BiLa3O (Pm-3m) was studied in r2SCAN+rVV10, where its net moment equals 0.00 μB/atom.
Within r²SCAN, BaGeHIn (P3m1) is found to have a net moment of 0.00 μB/atom.
antiperovskite CNi3Zn was studied in r²SCAN (remark: the magnetic order is undecided), where its net moment equals 0.07 μB/atom.
Within GGA-PBEsol, Co4Be3B (P4/mmm) (remark: the magnetic order is undecided) is found to have a net moment of 0.08 μB/atom.
Within HSE06+D3, stannite CdCu2SiTe4 is found to have a net moment of 0.00 μB/atom.
baryte (barium sulphate) was studied in r²SCAN, where its net moment equals 0.00 μB/atom.
Within HSE06, Rh2O3(II)-type diindium trioxide is found to have a net moment of 0.00 μB/atom.
Within GGA-PBEsol, BMg2 (P-3m1) is found to have a net moment of 0.00 μB/atom.